Computed values

Crystal	Symmetry	System	Theory	Energy relative to the C2/m ordering [meV/atom]
Pb3HgTe4	No. 1	P1 ordered phase, 46% dissimilar pairs	r2SCAN	-3.137